[PET-MAD, harmonic, on a structure that the potential relaxed and DFT didn't] MgPtAl2 in Cmcm, element: Pt: single-axis rms vibrational amplitude of platinum at 298 K with a machine learning interatomic potential = 0.085 angstrom